Simulation summary

formula & case & method & remark & result \\
\hline
4H-SiC(0001), with one H on each top Si atom & Cl atom (in Cl3Hf; bonded to Hf; Cl-Hf 2.33 Å) of the adsorbed product of the step Si-H* + HfCl4 → Si-HfCl3* + HCl, coverage 1.02 per nm² & r2SCAN ΔSCF on r2SCAN+rVV10 geometries & its lab check passed, but had no case like this; the product may have lower forms & core-level Cl 2p3/2 binding energy (from the vacuum level of the adsorbate-free surface, calibrated to one measured line) 204.07 eV \\
Al(CH3)3I/Al3Ta(110) (Al-terminated) & - & optB88-vdW//rev-vdW-DF2 & the same calculation in rev-vdW-DF2 missed its lab check & formation energy (against Al(s), CH4(g), HI(g) and H2(g)) -0.77 eV \\
gaseous SiCl4 & - & PBE0-D3(BJ) & - & Si-Cl distance 2.02 Å \\
SiHCH3* → CH3* + SiH* on Co(0001) & - & harmonic transition-state theory on RPBE//rev-vdW-DF2 & - & log10 of the forward rate constant in s⁻¹ (200 °C) -1.9; log10 of the forward rate constant in s⁻¹ (300 °C) 0.6; log10 of the forward rate constant in s⁻¹ (400 °C) 2.3; log10 of the backward rate constant in s⁻¹ (300 °C, per site at unit coverages) 7.9 \\